First-principles data

Task: estimate the HISS result for D03 trimanganese silicide.
Answer: DOS within ~0.2 eV of E_F 0.414 states/eV per atom, DOS spin polarization near E_F -59.90 % and largest single-site spin moment (m_max) 4.330 Bohr magnetons
In the lab, it shows an ordered moment of 0.19 μB (DO3, for Mn, A,C site).

Q: What does WC give for FeCoAl2 in P4/mmm, no. 123?
A: The DOS within ~0.2 eV of E_F is 0.780 states/eV per atom, the Fermi-surface average of v_F is 2.918 10⁵ m/s, the DOS spin polarization near E_F is -49.55 %, the largest single-site spin moment (m_max) is 0.399 Bohr magnetons, the spin-orbit-induced magnetic anisotropy energy (positive for an easy axis) is 0.025 meV per atom and the K_u is 0.346 MJ/m³.

Q: What does TM give for indium in I4/mmm, no. 139?
A: The DOS within ~0.2 eV of E_F is 0.406 states/eV per atom and the Fermi-surface average of v_F is 16.22 10⁵ m/s.

Q: What does LDA give for NbCo2Si in Fm-3m, no. 225?
A: The DOS within ~0.2 eV of E_F is 1.145 states/eV per atom, the Fermi-surface average of v_F is 1.882 10⁵ m/s, the DOS spin polarization near E_F is -52.39 % and the largest single-site spin moment (m_max) is 0.652 Bohr magnetons.